Simulation summary

According to scalar-relativistic r²SCAN, an isolated O⁰–Mn⁰ atom pair (lowest electronic state found) has a highest occupied orbital energy (0.125 Å apart) of -5.22 eV, a highest occupied orbital energy (0.15 Å apart) of -5.10 eV, a highest occupied orbital energy (0.2 Å apart) of -4.08 eV, a highest occupied orbital energy (0.25 Å apart) of -3.79 eV, a highest occupied orbital energy (0.3 Å apart) of -3.96 eV and a highest occupied orbital energy (0.35 Å apart) of -4.25 eV.
At the r²SCAN + Landauer transport level, the CsCl-type NiAl Σ3 (112)[1-10] symmetric tilt boundary with Mo replacing Al (2.49 solute atoms per nm²) (remark: this method missed its lab check on pure metals' clean boundaries; may not be converged) shows a specific resistance added to the clean boundary's of 0.542 fΩ m², a specific resistance of 0.833 fΩ m², a mean electron reflection probability of 46.6 % and a Landauer conductance per area of 0.5592 ×10¹⁵ S/m².
According to transition-state theory on r²SCAN+rVV10, the reaction Cl* + H* → HCl(g) (recombinative desorption) at the two atoms of one dimer (Ge-Cl and Si-H) on otherwise H-covered Ge(001)-2×1 (2.56 nm² cell) (remark: this method missed its lab check on barriers; the products lie above the transition state; the saddle may be that of another motion) has a log10 of the rate constant of crossing the barrier in s⁻¹ (300 °C) of -5.9, a log10 of the rate constant of crossing the barrier in s⁻¹ (400 °C) of -2.9 and a log10 of the rate constant of crossing the barrier in s⁻¹ (500 °C) of -0.6.
According to rev-vdW-DF2, S substituting for one Ni atom at a depth of 4.0 Å in Ni/Si-terminated NiSi(111) (axes b < a < c) (remark: this method missed its lab check on pure metals) has a substitution energy (S taken from gaseous H2S minus H2, Ni returned to ferromagnetic solid Ni) of 2.80 eV.
According to DFT-r2SCAN, an H atom (neighbours Zn at 1.75 Å (which has 2 O), In at 1.80 Å (5 O); nearest O at 2.67 and 2.70 Å) at an O vacancy holding one H (charge -1; as H on metal; the missing O was bonded to 2 In, 1 Ga and 1 Zn; nearest metals Zn at 1.6 Å, In at 2.0 Å, In at 2.7 Å, Ga at 3.3 Å and Zn at 3.4 Å) in low-density amorphous InGaZnO4 (5.53 g/cm³) (remark: such values missed their lab check, which had only other elements; a learned potential made the glass; metals trap two of the electrons, and in HSE06 such forms are almost never as stable as charge +1; includes a lasting rearrangement of the glass) has a quadrupole coupling C_Q of ²H of 0.059 MHz and a field-gradient asymmetry η of 0.34.
At the RPBE//r²SCAN+rVV10 level, the reaction AsH3(g) + CH3* → AsH2* + CH4(g) (exchange with a surface group; the molecule's H atom bonds to the surface group's C atom, and the rest of the molecule stays on the surface) at a surface In atom on otherwise pristine InP(001)-2×4 in the mixed-dimer model (a neighbouring P bears H, 2.77 nm² cell) (remark: not checked against measurements) shows an adsorption energy before reaction (negative if bound) of 0.16 eV, a reaction energy (from the separated reactants to the separated products) of -0.70 eV, a reaction energy (from the separated reactants to the adsorbed products, before desorption) of -0.64 eV and a desorption energy of the gaseous product of -0.06 eV.
At the RPBE//rev-vdW-DF2 level, the reaction Co(acac)2* → Co(CH3C(O)CHC(CH2)O)(acac)* + H* on Si-terminated CoSi2(111) (acac: acetylacetonate) shows an energy of the transition state relative to the gas-phase reactant of 1.04 eV.
According to rev-vdW-DF2, SiH3Cl adsorbed on Si-terminated ZrSi2(021) (axes c < a < b) has a shortest bond from adsorbate Si to surface Zr of 3.28 Å, a shortest bond from adsorbate H to surface Zr of 2.08 Å, a longest Si-H bond length within the adsorbate of 1.53 Å and a Si-Cl bond length within the adsorbate of 2.09 Å.
At the RPBE-D3//r²SCAN+rVV10 level, SiMe3(NEt2) adsorbed on amorphous HfO2 with 6.7 OH per nm² (coverage 0.84 per nm², intact) (remark: not checked against measurements; one small patch, and a learned potential made the glass) shows an adsorption energy (negative if bound) of -1.14 eV.
At the RPBE level, vacancy-mediated Au diffusion on the Ti sublattice in C54 TiSi2 (Fddd) (path: the lowest for long-range travel along one line) (remark: not checked against measurements) shows a migration barrier of 4.08 eV.
According to r²SCAN on r²SCAN+rVV10 geometries, a surface O atom (bonded to 2 Zr, and to Si of the adsorbate; 0.2 Å above the adsorbate-free surface's top heavy atom) beside reacted SiMe3(NHSiMe3) (split into C3H9Si (on O) and C3H10NSi (on Zr)) on bare (-111) surface of monoclinic ZrO2 (coverage 0.75 per nm²) (remark: other products may be lower) has a Bader charge of O (ground state) of -1.51 e and a Bader charge of O (with the core hole, counting its charge) of -0.90 e.
At the scalar-relativistic PBE0 level, an isolated Na⁰–Hg⁰ atom pair (lowest electronic state found, relative to the separate atoms) (remark: not checked against measurements) shows an interaction energy (0.25 Å apart) of 8391.7 eV, an interaction energy (0.3 Å apart) of 5383.7 eV, an interaction energy (0.35 Å apart) of 3630.6 eV, an interaction energy (0.4 Å apart) of 2544.4 eV, an interaction energy (0.45 Å apart) of 1826.7 eV and an interaction energy (0.5 Å apart) of 1332.5 eV.
According to RPBE, Si solutes at the symmetric Σ11 (113)[1-10] tilt boundary in fcc Cu (1.18 solute atoms per nm²) (remark: the same calculation in r2SCAN missed its lab check) has a segregation energy from its most stable site in bulk Cu (negative if bound) (most stable site) of -0.06 eV.
At the r²SCAN+rVV10 level, wurtzite AlN with 33.3% Gd on the cation sublattice ((0001) film at -2% biaxial strain, one quasi-random Al32Gd16N48 cell) shows a volume per cation site of 24.92 Å³, a c/a ratio of 1.627, a mean internal parameter u of 0.3805 and a mean in-plane stress (positive if tensile) of -5.2 GPa.
According to ωB97M-V//PBE0-D3(BJ), the gas-phase reaction Ta(OtBu)5 + NH3 → Ta(NH2)(OtBu)4 + tBuOH (remark: not checked against measurements) has a reaction enthalpy at 298 K of 44.1 kJ/mol, a Gibbs energy of reaction at 298 K and 1 bar of 33 kJ/mol, a Gibbs energy of reaction at 500 K and 1 bar of 23 kJ/mol and a Gibbs energy of reaction at 700 K and 1 bar of 12 kJ/mol.
At the ωB97M-V//ωB97X-D3(BJ) level, the gas-phase dissociation TiCpH → TiH + Cp (remark: not checked against measurements) shows a bond dissociation energy at 0 K of 4.37 eV.
According to ωB97M-V//ωB97X-D3(BJ), the gas-phase dissociative electron attachment e⁻ + HfMeCl → HfMe⁻ + Cl (remark: not checked against measurements) has a thermochemical threshold energy at 0 K of 5.20 eV.
According to PBEsol at r²SCAN's lattice, the complex formed by a F interstitial defect and a C substitutional in Si (charge +1, C1 but nearly Cs symmetry, local vibrational mode: the highest of 4, mainly a stretch of Si-C) has a harmonic wavenumber (64-site cell, one k-point) of 641 cm-1.
According to TASK, an O vacancy with 2 N in place of 2 O beside it near the interface of amorphous SiO2 on amorphous InGaZnO4 (model 2) (1.3 Å into the amorphous InGaZnO4 from interface 2) (remark: one site in one model; the glass itself may hold the carrier; a nearby site is lower; a lower state of another sort isn't counted; the defect moves or rebonds away from this site; includes a wider rearrangement of the stack; an unsure charge correction; the same calculation in HSE06 missed its lab check) has a transition level above valence band of amorphous InGaZnO4 (+4/+3) of 0.33 eV and a transition level above valence band of amorphous InGaZnO4 (+3/0) of 0.58 eV.
According to PBE0-D3(BJ), the gas-phase reaction Sn(dmamp)2 → Sn(dmamp) + dmamp (dmamp: 1-dimethylamino-2-methyl-2-propoxo) (remark: not checked against measurements) has a bond dissociation enthalpy at 298 K of 359.8 kJ/mol and a reaction entropy at 298 K and 1 bar of 229 J/(mol K).
According to r²SCAN+rVV10, one W atom on free-standing monolayer GaSe with one Se vacancy in the upper face (at its deepest site) has a height above the sheet's mid-plane of 0.13 Å, a Bader charge of W of 0.15 e, a Hirshfeld moment of W of 1.22 μB, a net spin moment of 2 μB, a shortest W-Ga distance of 2.47 Å and a shortest W-Se distance of 2.76 Å.
At the PBE0-D3(BJ)//ωB97X-D3(BJ) level, the gas-phase ion-pair formation e⁻ + n-C4H10 → CH3CHCH2CH3⁺ + H⁻ + e⁻ (parent molecule: butane) (remark: not checked against measurements) shows a thermochemical threshold energy at 0 K of 10.59 eV.
According to ωB97M-V//ωB97X-D3(BJ), the gas-phase dissociative ionization e⁻ + Htfac → CH3C(O)CHCCF3 + OH⁺ + 2 e⁻ (parent molecule: trifluoroacetylacetone (enol)) has a thermochemical threshold energy at 0 K of 18.17 eV.
According to B2GP-PLYP-D3(BJ)//ωB97X-D3(BJ), the gas-phase dissociative electron attachment e⁻ + SiOFBr → SiOBr⁻ + F (remark: not checked against measurements) has a thermochemical threshold energy at 0 K of 2.81 eV.